Calculated properties

Q: What does DFT-HSE06 give for Mn11ScGe11O36B (P1, triclinic)?
A: The formation energy is -1.94 eV atom⁻¹.

Q: What does DFT-r2SCAN give for BiAlAgY4Ca (Fmmm, orthorhombic)?
A: The formation energy is -0.50 eV atom⁻¹.